Calculated properties

[HSE06] α-aluminum oxide (R-3c, #167), silicon at the aluminum position next to chlorine at the oxygen position (SiAl–ClO), charge +1, spin 1/2, about C1 symmetry (remark: this charge is never the stable one): total spin population on the Al atoms = 0.04 electrons, total spin population on the Cl atoms = 0.11 electrons, total spin population on the O atoms = 0.34 electrons, total spin population on the Si atoms = 0.52 electrons
[HSE06] AlN (aluminum nitride), aluminum vacancy next to magnesium at the aluminum position (VAl–MgAl), charge -1, spin 3/2, about Cs symmetry: total spin population on the Al atoms = 0.02 electrons, total spin population on the Mg atoms = 0.00 electrons, total spin population on the N atoms = 2.98 electrons